First-principles data

r2SCAN+rVV10 gives Mn₃Co₂IrSi₆ (No. 12) an E_f of -0.4 eV/atom.
LDA gives Sc₂CuAlO₅ (No. 156) (remark: doubtful: it includes the strain energy of another functional's geometry) an E_f of -3.0 eV/atom.
PBEsol predicts that AgPAsN (No. 24) has an E_f of 0.1 eV/atom.
BEEF-vdW gives Mo₃Se₂S₂ (No. 12) (remark: doubtful: it includes the strain energy of another functional's geometry) an E_f of -0.5 eV/atom.
vdW-DF2 predicts that Hf2Zr2Se7Te (Pm) (remark: doubtful: it includes the strain energy of another functional's geometry) has an E_f of -1.2 eV/atom.
PBEsol predicts that rock-salt HgO (Fm-3m) (started as rocksalt) has an E_f of -0.3 eV/atom. Measurements on HgO (yellow, orthorhombic, Pnma) find a formation enthalpy of -90.83 kJ/mol (298 K).
r2SCAN predicts that Mg₃Hg₄Se₇ (No. 160) (ordered, space group R3m, 43% unlike pairs) has an E_f of -0.8 eV/atom.
HSE06 gives SrCuS2 (Cmcm) (remark: doubtful: it includes the strain energy of another functional's geometry) an E_f of -1.2 eV/atom.
PBEsol gives PrPtPdAl (No. 186) an E_f of -0.9 eV/atom.
LAK predicts that BaAl₂Sn₂O₈ (No. 147) has an E_f of -2.6 eV/atom.
MACE-MPA-0 (machine-learned potential) gives HfSnPtTe6 (Cm) an E_f of -0.4 eV/atom.
r2SCAN+SOC gives Zr₂TaGe₆ (No. 21) (remark: doubtful: it includes the strain energy of another functional's geometry) an E_f of -0.4 eV/atom.